r2SCAN meta-GGA predicts that the B-O pair (interstitial B and interstitial O) in copper in No. 225 (108-site supercell, B–O distance 1.35 Å, 3 shared host neighbors, B coordinated by 6 Cu and O by 4 Cu) (remark: not checked against measurements; the lone B has another site of nearly the same energy) has an E<sub>bind</sub> (> 0 attractive, < 0 repulsive) of 0.213 eV.